DFT results

r2SCAN predicts that beta-lithium antimonide has a magnetic moment of 0.00 μB per atom.
HSE06 gives GaAl4N5 in P3m1 a formation energy of -1.32 eV per atom.
r2SCAN predicts that TiTaC₂ in R3̄m has a formation energy of -0.90 eV per atom.
r2SCAN predicts that pyrochlore gadolinium pyrogermanate has a bulk modulus of 210 GPa.
r2SCAN gives orthorhombic perovskite sodium magnesium hydride a magnetic moment of 0.00 μB per atom.
r2SCAN predicts that BaLaGaO4 in P212121 (temperature: 300) has a lattice thermal conductivity in r2SCAN at 300 K in the best direction of 2.07 W/(m K), a mean lattice thermal conductivity with one isotope of each element at 300 K by the Boltzmann equation in r2SCAN of 2.00 W/(m K), a share of the heat-carrying phonons' scattering that is by four-phonon collisions at 300 K by the Boltzmann equation in r2SCAN of 7.8 %, a free path beyond which half of the heat is carried at 300 K by the Boltzmann equation in r2SCAN of 23.0 nm, a lattice thermal conductivity along b at 300 K by the Boltzmann equation in r2SCAN of 2.07 W/(m K) and a lattice thermal conductivity along c at 300 K by the Boltzmann equation in r2SCAN of 2.04 W/(m K).
As measured, WC (Fm-3m) has a band gap of 0 eV (cubic, a metal, no gap). r2SCAN predicts that rock-salt tungsten carbide has a theoretical band gap of 0.00 eV.
PBEsol predicts that Nb₂CH in P3̄m1 has a bulk modulus of 244 GPa.
HSE06 predicts that DyTaN₂ in Pnma (remark: 4f levels left out) has a theoretical band gap of 0.00 eV.
r2SCAN gives Cu₂ZnSiSe₂S₂ in C2 a lattice thermal conductivity in its best direction at 300 K by the Boltzmann equation in r2SCAN of 5.84 W/(m K).
r2SCAN gives Co₂InP in Pmmn a shear modulus of 79 GPa and a Young's modulus of 202 GPa.
phonons at Γ and the response to a field (r2SCAN+rVV10) predicts that PdSiSe3 in C2/m has a static permittivity, as AMSET was given it of 8.9 and a polar phonon's effective energy of 41 meV.
r2SCAN predicts that NbGe2 in Pnma has a spread of the superconducting gap over the Fermi surface in r2SCAN, with any correction for spin-orbit coupling of 50 %, a London penetration depth without defects in r2SCAN, with any correction for spin-orbit coupling of 80 nm, a coherence length without defects in r2SCAN, with any correction for spin-orbit coupling of 84 nm, a product of λ and the phonons' mean square energy in r2SCAN, with any correction for spin-orbit coupling of 235 meV² and a logarithmic mean energy of the phonons that couple in r2SCAN, with any correction for spin-orbit coupling of 17.0 meV.
r2SCAN+U predicts that Gd₇ScMo₆O₃₀ in R3̄ has a volume of 12.2 Å³ per atom.
Boltzmann equation in r2SCAN+rVV10 predicts that MgGa₂GeN₄ in Cmc2₁ (temperature: 300) has a mean lattice thermal conductivity at 300 K by the Boltzmann equation in r2SCAN of 88.61 W/(m K), a lattice thermal conductivity in r2SCAN with dispersion forces at 300 K in the worst direction of 82.9 W/(m K), a ratio of the best direction's lattice thermal conductivity to the worst's at 300 K by the Boltzmann equation in r2SCAN of 1.20, a mean width of the phonons, as a share of their frequency, at 300 K by the Boltzmann equation in r2SCAN of 0.40 % and a share of the lattice thermal conductivity that is tunnelling between modes at 300 K by the Boltzmann equation in r2SCAN of 0.23 %.
HSE06 gives Mg18O17(O2) in P-3m1 a formation energy of -2.70 eV per atom.